DFT results

| Crystal | Space group | Case | Functional | Vacuum work function [eV] |
|---|---|---|---|---|
| CoNiRu | Imm2 | (010) surface, 5.3 Å film | DFT (PBEsol) | 5.07 |